Crystal, System, Theory, Remark, Result
ferroelectric orthorhombic HfO2, "Sr at the Hf position next to N at the O position (SrHf–NO), charge +1, at a 3-fold site of O, C1 symmetry, local vibrational mode: the only one", r²SCAN, the structure may be metastable in r2SCAN, share of the mode's kinetic energy (on the defect's N) 0.66; share of the mode's kinetic energy (on an O 1.47 Å from the defect's N) 0.20; share of the mode's kinetic energy (on an O 1.48 Å from the defect's N) 0.13
monolayer of WS2, "one impact of a neutral 25 eV Ar atom, incident along the normal, aimed at a point 0.1 Å from the highest W atom, on a line that passes 1.77 Å from S at the top and 1.80 Å from S at the top, slab at 0 K", r2SCAN molecular dynamics, "one trajectory, not a mean", "greatest depth of the Ar (below the host's highest atom, negative above it) -0.22 Å; closest approach of the projectile to any S atom 2.04 Å; closest approach of the projectile to any W atom 1.85 Å; greatest recoil energy of any of the slab's S atoms 4.03 eV; greatest recoil energy of any of the slab's W atoms 2.24 eV"